DFT results

[PBE+D3(BJ)] Cs3RbAu7Sn2 (space group R3m) (remark: doubtful: it includes the strain energy of another functional's geometry): excess enthalpy over a mechanical mixture of R-3m Cs4Au7Sn2 and R-3m Rb4Au7Sn2 = -4.769 meV/atom